DFT results

Calculations on the gas-phase dissociative electron attachment e⁻ + iPr-fmd → (CH3)2CHNCHNC(CH3)2⁻ + H (parent molecule: the neutral radical of the N,N'-diisopropylformamidinato ligand) with r2SCAN-D4//ωB97X-D3(BJ) (remark: not checked against measurements) yield a thermochemical threshold at 0 K of 1.41 eV.
Calculations on the gas-phase dissociative electron attachment e⁻ + AcOtBu → CH3C(O)OC(CH3)2⁻ + CH3 (parent molecule: tert-butyl acetate) with ωB97M-V//ωB97X-D3(BJ) (remark: not checked against measurements) yield a thermochemical threshold at 0 K of 3.20 eV.
With r2SCAN-D4//ωB97X-D3(BJ), we obtain for the gas-phase dissociative electron attachment e⁻ + MoCpMe(CO)3 → MoMe(CO)3⁻ + Cp (remark: not checked against measurements) a thermochemical threshold at 0 K of 1.04 eV.
Calculations on the gas-phase dissociative ionization e⁻ + CoMe(CO)3 → CoMe(CO)2 + CO⁺ + 2 e⁻ with B2GP-PLYP-D3(BJ)//ωB97X-D3(BJ) (remark: not checked against measurements; the double hybrid and the other functionals disagree; a ground state's spin is unsure) yield a thermochemical threshold at 0 K of 16.30 eV.
With CCSD(T)//ωB97X-D3(BJ), we obtain for the gas-phase dissociative ionization e⁻ + Nb(NEt2) → Nb + NEt2⁺ (rearranged) + 2 e⁻ (remark: not checked against measurements) a thermochemical threshold at 0 K of 8.66 eV.
Calculations on the gas-phase ion-pair formation e⁻ + TiH(NHMe)3 → Ti(NHMe)3⁺ + H⁻ + e⁻ with B2GP-PLYP-D3(BJ)//ωB97X-D3(BJ) (remark: not checked against measurements) yield a thermochemical threshold at 0 K of 7.90 eV.
Calculations on the gas-phase ion-pair formation e⁻ + SiEtF → SiF⁻ + C2H5⁺ + e⁻ with r2SCAN-D4//ωB97X-D3(BJ) (remark: not checked against measurements) yield a thermochemical threshold at 0 K of 10.03 eV.
Calculations on the gas-phase reaction e + ReH3 → ReH2 + H⁺ + 2e with B2GP-PLYP-D3(BJ)//ωB97X-D3(BJ) (remark: not checked against measurements; a ground state's spin is unsure) yield a thermochemical threshold at 0 K of 16.18 eV.
Calculations on dissociative electron attachment to gas-phase HfHCl yielding HfCl⁻ + H with ωB97M-V//ωB97X-D3(BJ) (remark: not checked against measurements; spin-contaminated) yield a thermochemical threshold at 0 K of 2.55 eV.
Calculations on the process e⁻ + IrCl(OH) → IrCl + OH⁻ (dissociative attachment, gas phase) with CCSD(T)//ωB97X-D3(BJ) (remark: not checked against measurements) yield a thermochemical threshold at 0 K of 2.09 eV.
Calculations on the gas-phase dissociative electron attachment e⁻ + ZnCpCl → ZnCl + Cp⁻ with ωB97M-V//ωB97X-D3(BJ) (remark: not checked against measurements) yield a thermochemical threshold at 0 K of 1.14 eV.
With CCSD(T)//ωB97X-D3(BJ), we obtain for the gas-phase dissociative electron attachment e⁻ + HfMeCl3 → HfMeCl2 + Cl⁻ (remark: not checked against measurements) a thermochemical threshold at 0 K of 1.88 eV.
With CCSD(T)//ωB97X-D3(BJ), we obtain for the gas-phase ion-pair formation e⁻ + BF2I → BFI⁺ + F⁻ + e⁻ (remark: not checked against measurements) a thermochemical threshold at 0 K of 11.14 eV.
With B2GP-PLYP-D3(BJ)//ωB97X-D3(BJ), we obtain for the reaction AsBr3(g) + e⁻ → AsBr2⁺(g) + Br⁻(g) + e⁻ (remark: not checked against measurements) a thermochemical threshold at 0 K of 7.64 eV.
Calculations on the gas-phase dissociative electron attachment e⁻ + SiMe3(NHtBu) → SiMe2(NHtBu)⁻ + CH3 with ωB97M-V//ωB97X-D3(BJ) (remark: not checked against measurements) yield a thermochemical threshold at 0 K of 3.04 eV.
With ωB97M-V//ωB97X-D3(BJ), we obtain for the gas-phase dissociative ionization e⁻ + TiH2 → TiH⁺ + H + 2 e⁻ (remark: not checked against measurements) a thermochemical threshold at 0 K of 9.25 eV.
Calculations on the gas-phase dissociative electron attachment e⁻ + Ga(iPr) → Ga + iPr⁻ with r2SCAN-D4//ωB97X-D3(BJ) (remark: not checked against measurements) yield a thermochemical threshold at 0 K of 2.43 eV.
With CCSD(T)//ωB97X-D3(BJ), we obtain for the gas-phase dissociative electron attachment e⁻ + ScH(vinyl)2 → ScH(vinyl)⁻ + C2H3 (remark: not checked against measurements) a thermochemical threshold at 0 K of 3.04 eV.
With PBE0-D3(BJ)//ωB97X-D3(BJ), we obtain for the gas-phase reaction e + ZrHF → ZrF + H⁺ + 2e (remark: not checked against measurements; a ground state's spin is unsure) a thermochemical threshold at 0 K of 16.77 eV.
Calculations on dissociative electron attachment to gas-phase SbFCl2 yielding SbCl2⁻ + F with CCSD(T)//ωB97X-D3(BJ) (remark: not checked against measurements; a ground state's spin is unsure) yield a thermochemical threshold at 0 K of 2.80 eV.
With B2GP-PLYP-D3(BJ)//ωB97X-D3(BJ), we obtain for the gas-phase dissociative ionization e⁻ + SiBr(OMe) → SiBr + OCH3⁺ (rearranged) + 2 e⁻ (remark: not checked against measurements) a thermochemical threshold at 0 K of 11.92 eV.
Calculations on the gas-phase dissociative ionization e⁻ + Ni(NMe2) → Ni⁺ + NMe2 + 2 e⁻ with r2SCAN-D4//ωB97X-D3(BJ) (remark: not checked against measurements; the double hybrid and the other functionals disagree) yield a thermochemical threshold at 0 K of 10.63 eV.
Calculations on the reaction YOBr(g) + e⁻ → YO⁺(g) + Br(g) + 2e⁻ with ωB97M-V//ωB97X-D3(BJ) (remark: not checked against measurements) yield a thermochemical threshold at 0 K of 10.11 eV.
Calculations on the gas-phase ion-pair formation e⁻ + ZrCl(OMe) → Zr(OMe)⁺ + Cl⁻ + e⁻ with r2SCAN-D4//ωB97X-D3(BJ) (remark: not checked against measurements; a ground state's spin is unsure) yield a thermochemical threshold at 0 K of 7.57 eV.